First-principles data

When Mg₂Cr₂O₇ (P-1) is calculated with r2SCAN+U shifted to the HSE06 gap, the theoretical absorption onset relative to the band gap is 0.20 eV, the photon energy at which the direct absorption coefficient reaches 10 μm⁻¹ is 2.32 eV, the direct contribution to the absorption coefficient at 589 nm is 7.4 per μm and the ideal solar cell efficiency for a 0.5 μm thick absorber with direct absorption only is 21.0 %.

We ran r2SCAN+rVV10 shifted to the HSE06 gap on TaHTeSe (R3m) and found that its theoretical absorption onset relative to the band gap is 0.54 eV, its photon energy at which the direct absorption coefficient reaches 10 μm⁻¹ is 2.81 eV, its direct contribution to the absorption coefficient at 589 nm is 0.00 per μm and its ideal solar cell efficiency for a 0.5 μm thick absorber with direct absorption only is 9.9 %.

We ran r2SCAN+rVV10 shifted to the HSE06 gap on NaCl5 (Cm) and found that its theoretical absorption onset relative to the band gap is 0.25 eV, its photon energy at which the direct absorption coefficient reaches 10 μm⁻¹ is 3.97 eV, its direct contribution to the absorption coefficient at 589 nm is 0.00 per μm and its ideal solar cell efficiency for a 0.5 μm thick absorber with direct absorption only is 1.6 %.

When MnTaWO₆ (P4₂nm) is calculated with r2SCAN+U shifted to the HSE06 gap, the theoretical absorption onset relative to the band gap is 0.06 eV, the photon energy at which the direct absorption coefficient reaches 10 μm⁻¹ is 2.23 eV, the direct contribution to the absorption coefficient at 589 nm is 4.2 per μm and the ideal solar cell efficiency for a 0.5 μm thick absorber with direct absorption only is 25.7 %.

We ran r2SCAN shifted to the HSE06 gap on CsEr₂Cu₃Se₅ (Cmcm) (remark: 4f levels left out) and found that its theoretical absorption onset relative to the band gap is 0.29 eV, its photon energy at which the direct absorption coefficient reaches 10 μm⁻¹ is 2.81 eV, its direct contribution to the absorption coefficient at 589 nm is 0.00 per μm and its ideal solar cell efficiency for a 0.5 μm thick absorber with direct absorption only is 12.9 %.

We ran r2SCAN shifted to the HSE06 gap on CaBi₂PdO₆ (R3) and found that its theoretical absorption onset relative to the band gap is 0.21 eV, its photon energy at which the direct absorption coefficient reaches 10 μm⁻¹ is 2.91 eV, its direct contribution to the absorption coefficient at 589 nm is 0.00 per μm and its ideal solar cell efficiency for a 0.5 μm thick absorber with direct absorption only is 10.4 %.

We ran r2SCAN+rVV10 shifted to the HSE06 gap on CsZn2TlSb2 (P-3m1) and found that its theoretical absorption onset relative to the band gap is 0.50 eV, its photon energy at which the direct absorption coefficient reaches 10 μm⁻¹ is 1.70 eV, its direct contribution to the absorption coefficient at 589 nm is 31 per μm and its ideal solar cell efficiency for a 0.5 μm thick absorber with direct absorption only is 15.4 %.

We ran r2SCAN shifted to the HSE06 gap+SOC on CsAu3S2 (P-3m1) and found that its theoretical absorption onset relative to the band gap is 0.05 eV, its photon energy at which the direct absorption coefficient reaches 10 μm⁻¹ is 3.03 eV, its direct contribution to the absorption coefficient at 589 nm is 0.00 per μm and its ideal solar cell efficiency for a 0.5 μm thick absorber with direct absorption only is 12.7 %.

We ran r2SCAN+rVV10 shifted to the HSE06 gap on C₁₁H₉Cl₂NO₆ (P-1) and found that its theoretical absorption onset relative to the band gap is 0.02 eV, its photon energy at which the direct absorption coefficient reaches 10 μm⁻¹ is 3.00 eV, its direct contribution to the absorption coefficient at 589 nm is 0.00 per μm and its ideal solar cell efficiency for a 0.5 μm thick absorber with direct absorption only is 14.1 %.

We ran r2SCAN+rVV10 shifted to the HSE06 gap on Rb₃YSc₂Te₆ (C2/m) and found that its theoretical absorption onset relative to the band gap is 0.72 eV, its photon energy at which the direct absorption coefficient reaches 10 μm⁻¹ is 2.56 eV, its direct contribution to the absorption coefficient at 589 nm is 0.00 per μm and its ideal solar cell efficiency for a 0.5 μm thick absorber with direct absorption only is 8.8 %.

When KMgPdCl6 (C2) is calculated with r2SCAN+rVV10 shifted to the HSE06 gap, the theoretical absorption onset relative to the band gap is 0.05 eV, the photon energy at which the direct absorption coefficient reaches 10 μm⁻¹ is 3.06 eV, the direct contribution to the absorption coefficient at 589 nm is 0.25 per μm and the ideal solar cell efficiency for a 0.5 μm thick absorber with direct absorption only is 11.0 %.

We ran r2SCAN+rVV10 shifted to the HSE06 gap on Ca₂LaPaBi₄ (P2/m) and found that its theoretical absorption onset relative to the band gap is 0.03 eV, its photon energy at which the direct absorption coefficient reaches 10 μm⁻¹ is 1.03 eV, its direct contribution to the absorption coefficient at 589 nm is 42 per μm and its ideal solar cell efficiency for a 0.5 μm thick absorber with direct absorption only is 11.1 %.

When PbEu₂I₆ (R-3m) is calculated with r2SCAN+rVV10 shifted to the HSE06 gap, the theoretical absorption onset relative to the band gap is 0.51 eV, the photon energy at which the direct absorption coefficient reaches 10 μm⁻¹ is 5.22 eV, the direct contribution to the absorption coefficient at 589 nm is 0.00 per μm and the ideal solar cell efficiency for a 0.5 μm thick absorber with direct absorption only is 7.7 %.

We ran r2SCAN+rVV10 shifted to the HSE06 gap on TeSe₂ (R-3m) and found that its theoretical absorption onset relative to the band gap is 0.45 eV, its photon energy at which the direct absorption coefficient reaches 10 μm⁻¹ is 1.24 eV, its direct contribution to the absorption coefficient at 589 nm is 52 per μm and its ideal solar cell efficiency for a 0.5 μm thick absorber with direct absorption only is 7.2 %.

When indium sulfide (P6₁) is calculated with r2SCAN+rVV10 shifted to the HSE06 gap, the theoretical absorption onset relative to the band gap is 0.14 eV, the photon energy at which the direct absorption coefficient reaches 10 μm⁻¹ is 3.72 eV, the direct contribution to the absorption coefficient at 589 nm is 0.00 per μm and the ideal solar cell efficiency for a 0.5 μm thick absorber with direct absorption only is 6.6 %.

We ran r2SCAN+rVV10 shifted to the HSE06 gap on tin monoxide (Pbcm) and found that its theoretical absorption onset relative to the band gap is 0.61 eV, its photon energy at which the direct absorption coefficient reaches 10 μm⁻¹ is 3.08 eV, its direct contribution to the absorption coefficient at 589 nm is 0.00 per μm and its ideal solar cell efficiency for a 0.5 μm thick absorber with direct absorption only is 6.0 %.

We ran r2SCAN+rVV10 shifted to the HSE06 gap on BaPb₄S₅ (Immm) and found that its theoretical absorption onset relative to the band gap is 0.13 eV, its photon energy at which the direct absorption coefficient reaches 10 μm⁻¹ is 2.34 eV, its direct contribution to the absorption coefficient at 589 nm is 6.5 per μm and its ideal solar cell efficiency for a 0.5 μm thick absorber with direct absorption only is 26.7 %.

When lead(IV) sulfide (I4/mcm) is calculated with r2SCAN shifted to the HSE06 gap, the theoretical absorption onset relative to the band gap is 0.85 eV, the photon energy at which the direct absorption coefficient reaches 10 μm⁻¹ is 1.85 eV, the direct contribution to the absorption coefficient at 589 nm is 14 per μm and the ideal solar cell efficiency for a 0.5 μm thick absorber with direct absorption only is 7.7 %.

We ran r2SCAN+rVV10 shifted to the HSE06 gap on SrAgPaS₄ (Imma) and found that its theoretical absorption onset relative to the band gap is 0.13 eV, its photon energy at which the direct absorption coefficient reaches 10 μm⁻¹ is 2.31 eV, its direct contribution to the absorption coefficient at 589 nm is 5.0 per μm and its ideal solar cell efficiency for a 0.5 μm thick absorber with direct absorption only is 21.5 %.

We ran r2SCAN+U+rVV10 shifted to the HSE06 gap on Mn₃TeO₈ (C2/m) and found that its theoretical absorption onset relative to the band gap is 0.14 eV, its photon energy at which the direct absorption coefficient reaches 10 μm⁻¹ is 2.85 eV, its direct contribution to the absorption coefficient at 589 nm is 0.00 per μm and its ideal solar cell efficiency for a 0.5 μm thick absorber with direct absorption only is 15.0 %.

We ran r2SCAN+U shifted to the HSE06 gap on AgCoF₄ (Cmmm) and found that its theoretical absorption onset relative to the band gap is 0.11 eV, its photon energy at which the direct absorption coefficient reaches 10 μm⁻¹ is 2.33 eV, its direct contribution to the absorption coefficient at 589 nm is 0.00 per μm and its ideal solar cell efficiency for a 0.5 μm thick absorber with direct absorption only is 16.3 %.

When TlPuCl₆ (R-3) is calculated with r2SCAN+rVV10 shifted to the HSE06 gap, the theoretical absorption onset relative to the band gap is 0.34 eV, the photon energy at which the direct absorption coefficient reaches 10 μm⁻¹ is 0.79 eV, the direct contribution to the absorption coefficient at 589 nm is 11 per μm and the ideal solar cell efficiency for a 0.5 μm thick absorber with direct absorption only is 3.1 %.

When K3ErBi2Te6 (C2/m) is calculated with r2SCAN+rVV10 shifted to the HSE06 gap (remark: 4f levels left out), the theoretical absorption onset relative to the band gap is 0.21 eV, the photon energy at which the direct absorption coefficient reaches 10 μm⁻¹ is 2.53 eV, the direct contribution to the absorption coefficient at 589 nm is 0.00 per μm and the ideal solar cell efficiency for a 0.5 μm thick absorber with direct absorption only is 12.0 %.

We ran r2SCAN+U+rVV10 shifted to the HSE06 gap on RbMnVCl₆ (C2) and found that its theoretical absorption onset relative to the band gap is 0.13 eV, its photon energy at which the direct absorption coefficient reaches 10 μm⁻¹ is 5.52 eV, its direct contribution to the absorption coefficient at 589 nm is 0.00 per μm and its ideal solar cell efficiency for a 0.5 μm thick absorber with direct absorption only is 5.0 %.

When KMg₄Bi₃ (P4/mmm) is calculated with r2SCAN+rVV10 shifted to the HSE06 gap, the theoretical absorption onset relative to the band gap is 0.41 eV, the photon energy at which the direct absorption coefficient reaches 10 μm⁻¹ is 2.08 eV, the direct contribution to the absorption coefficient at 589 nm is 11 per μm and the ideal solar cell efficiency for a 0.5 μm thick absorber with direct absorption only is 20.2 %.

When TlICl (I4/mmm) is calculated with r2SCAN shifted to the HSE06 gap+SOC, the theoretical absorption onset relative to the band gap is 0.20 eV, the photon energy at which the direct absorption coefficient reaches 10 μm⁻¹ is 2.95 eV, the direct contribution to the absorption coefficient at 589 nm is 0.00 per μm and the ideal solar cell efficiency for a 0.5 μm thick absorber with direct absorption only is 13.5 %.

When MgCdMnTe₃ (P3m1) is calculated with r2SCAN+rVV10 shifted to the HSE06 gap, the theoretical absorption onset relative to the band gap is 0.07 eV, the photon energy at which the direct absorption coefficient reaches 10 μm⁻¹ is 3.06 eV, the direct contribution to the absorption coefficient at 589 nm is 0.00 per μm and the ideal solar cell efficiency for a 0.5 μm thick absorber with direct absorption only is 11.4 %.

When Rb₂Na₂PaSe₄ (C2/m) is calculated with r2SCAN+rVV10 shifted to the HSE06 gap, the theoretical absorption onset relative to the band gap is 0.46 eV, the photon energy at which the direct absorption coefficient reaches 10 μm⁻¹ is 4.49 eV, the direct contribution to the absorption coefficient at 589 nm is 0.00 per μm and the ideal solar cell efficiency for a 0.5 μm thick absorber with direct absorption only is 3.3 %.

We ran r2SCAN+rVV10 shifted to the HSE06 gap on CaPTe3 (P21/c) and found that its theoretical absorption onset relative to the band gap is 0.19 eV, its photon energy at which the direct absorption coefficient reaches 10 μm⁻¹ is 2.09 eV, its direct contribution to the absorption coefficient at 589 nm is 11 per μm and its ideal solar cell efficiency for a 0.5 μm thick absorber with direct absorption only is 21.0 %.

We ran r2SCAN+rVV10 shifted to the HSE06 gap on ScSeCl (P4₂/mmc) and found that its theoretical absorption onset relative to the band gap is 0.84 eV, its photon energy at which the direct absorption coefficient reaches 10 μm⁻¹ is 3.10 eV, its direct contribution to the absorption coefficient at 589 nm is 0.00 per μm and its ideal solar cell efficiency for a 0.5 μm thick absorber with direct absorption only is 4.4 %.

When Zr₂Ni₂InSb (Pm) is calculated with r2SCAN shifted to the HSE06 gap, the theoretical absorption onset relative to the band gap is 0.16 eV, the photon energy at which the direct absorption coefficient reaches 10 μm⁻¹ is 1.19 eV, the direct contribution to the absorption coefficient at 589 nm is 43 per μm and the ideal solar cell efficiency for a 0.5 μm thick absorber with direct absorption only is 7.1 %.

We ran r2SCAN+U shifted to the HSE06 gap on MnCr₂V₃(PO₄)₆ (P1) and found that its theoretical absorption onset relative to the band gap is 0.00 eV, its photon energy at which the direct absorption coefficient reaches 10 μm⁻¹ is 1.65 eV, its direct contribution to the absorption coefficient at 589 nm is 0.16 per μm and its ideal solar cell efficiency for a 0.5 μm thick absorber with direct absorption only is 22.6 %.